Simulation summary

With r2SCAN, we obtain for La6CmO12 (R-3) a ⟨q_Bader⟩(La) of 2.14 e, an average Bader charge of Cm of 2.40 e and a ⟨q_Bader⟩(O) of -1.27 e.
With r2SCAN+rVV10, we obtain for Cs2IrOCl5 (Cmcm) a ⟨q_Bader⟩(Cs) of 0.88 e, a ⟨q_Bader⟩(Ir) of 1.51 e, a ⟨q_Bader⟩(O) of -0.57 e and a ⟨q_Bader⟩(Cl) of -0.54 e.
With r2SCAN, we obtain for HfAs2 (P4/nmm) a ⟨q_Bader⟩(Hf) of 1.78 e and a ⟨q_Bader⟩(As) of -0.89 e.
Calculations on NbNiPt14 (P4/mmm) with r2SCAN yield a ⟨q_Bader⟩(Nb) of 1.76 e, a ⟨q_Bader⟩(Ni) of 0.59 e and a ⟨q_Bader⟩(Pt) of -0.17 e.
Calculations on Rb2PdSe2 (Immm) with r2SCAN+rVV10 yield a ⟨q_Bader⟩(Rb) of 0.78 e, a ⟨q_Bader⟩(Pd) of 0.05 e and a ⟨q_Bader⟩(Se) of -0.80 e.
With r2SCAN, we obtain for LaRu2Zn2B (P4/mmm) a ⟨q_Bader⟩(La) of 1.57 e, a ⟨q_Bader⟩(Ru) of -0.43 e, a ⟨q_Bader⟩(Zn) of -0.13 e and a ⟨q_Bader⟩(B) of -0.46 e.
With r2SCAN+rVV10, we obtain for Cu3GaTe4 (Pmn21) a ⟨q_Bader⟩(Cu) of 0.21 e, a ⟨q_Bader⟩(Ga) of 0.64 e and a ⟨q_Bader⟩(Te) of -0.32 e.
Calculations on Tl2PdCl4 (P4/mmm) with r2SCAN+rVV10 yield a ⟨q_Bader⟩(Tl) of 0.76 e, a ⟨q_Bader⟩(Pd) of 0.65 e and a ⟨q_Bader⟩(Cl) of -0.54 e.
With r2SCAN, we obtain for ordered Ba1.5Sr0.5YbReO6 (Cm) a ⟨q_Bader⟩(Ba) of 1.58 e, a ⟨q_Bader⟩(Sr) of 1.65 e, a ⟨q_Bader⟩(Yb) of 1.97 e, a ⟨q_Bader⟩(Re) of 2.64 e and a ⟨q_Bader⟩(O) of -1.30 e.
Calculations on HfZrRhZn (P4mm) with r2SCAN yield a ⟨q_Bader⟩(Hf) of 1.43 e, a ⟨q_Bader⟩(Zr) of 1.35 e, a ⟨q_Bader⟩(Rh) of -1.72 e and a ⟨q_Bader⟩(Zn) of -1.06 e.
Calculations on Mn2NiSb6 (P-31m) with r2SCAN yield a ⟨q_Bader⟩(Mn) of 0.49 e, a ⟨q_Bader⟩(Ni) of -0.16 e and a ⟨q_Bader⟩(Sb) of -0.14 e.
Calculations on Sr4Pd3P (Pmm2) with r2SCAN yield a ⟨q_Bader⟩(Sr) of 1.32 e, a ⟨q_Bader⟩(Pd) of -1.29 e and a ⟨q_Bader⟩(P) of -1.40 e.